Q: What does MS2 give for GaAl2N3 in Imm2, orthorhombic?
A: The median energy of the optical transitions is 8.547 eV.

Task: estimate the HSE06 result for tetragonal YC2 ([100], [001] shear strain component = +3.6%).
Answer: density of states within about 0.2 eV of the Fermi level 0.218 states/eV per atom, mean Fermi velocity 10.60 10⁵ m/s, energy relative to the unstrained cell 1.109 meV/atom and shear stress 0.712 GPa

As measured, GeTe (R3m) has a refractive index of 6.
Q: What does rev-vdW-DF2 give for GeTe in Pmma?
A: The reflectance at 589 nm is 31.49 %, the refractive index at 589 nm is 3.401, the extinction coefficient at 589 nm is 0.698, the refractive index at 193 nm is 1.220 and the extinction coefficient at 193 nm is 1.871.

Task: estimate the HSE06 result for Cs2CaCd2S4 in C2/m, monoclinic.
Answer: mean electron effective mass 0.29 electron masses